| Crystal | Space group | Case | Theory | Result |
|---|---|---|---|---|
| C1 Te2 | P4₂/mnm | - | r2SCAN+D3(BJ) | ΔH_f 1.14 eV per atom |
| Br2 Li5 N1 | Immm | +1.5% biaxial strain in the (001) plane | DD-RSH-CAM | theoretical minimum direct band gap 4.447 eV |